We ran DFT-r2SCAN on the In2Li2SiS6(1 1 0) surface (space group Cc) and found that its specific surface energy is 0.38 J/m².
We ran DFT-HSE06 on Ba2K2Te2O9 (space group P63/mmc) and found that its calculated VBM–CBM gap is 4.58 eV.
We ran r2SCAN+U on the inverse spinel nickel(II) aluminate(2 1 1) surface (space group Imma) and found that its specific surface energy is 1.71 J/m².
When Cu4Hf3Ge2 (space group P-62m) is calculated with DFT-r2SCAN, the calculated density is 11.24 g/cc, the ΔE vs. competing phases is -27 meV per atom, the E_coh is 5.21 eV atom⁻¹ and the density of states at the Fermi level is 0.33 per eV per atom.
When GaMnNi2 (space group I4/mmm) is calculated with r2SCAN+rVV10, the maximum on-site magnetic moment is 3.60 μ_B, the volume magnetization μ0M is 1.16 T, the absolute DOS spin polarization at EF is 2 % and the FM stabilisation energy against the most favourable competing order is 60 meV per magnetic atom. Experiment gives GaMnNi2 (14M martensite) a saturation magnetisation of 0.603 T (nominal composition). Experiment gives GaMnNi2 (tetragonal martensite) an ordered moment of 2.83 μB (for Mn, extrapolated to 0 K by fit, polarised neutron scattering).
When monoclinic lithium metavanadate is calculated with DFT-r2SCAN, the cell volume per atom is 11.6 Å³ per atom.
When Zn15Cu2Ca2 (space group R-3m) is calculated with DFT-PBEsol, the calculated density is 6.82 g/cc, the ΔE vs. competing phases is 32 meV per atom and the density of states at the Fermi level is 0.31 per eV per atom.
We ran r2SCAN+rVV10, without spin-orbit coupling, at 300 K on NaTlS3 (space group Cmc21) and found that its electron density-of-states effective mass is 1.65 m_e and its m*_DOS,h is 2.33 m_e.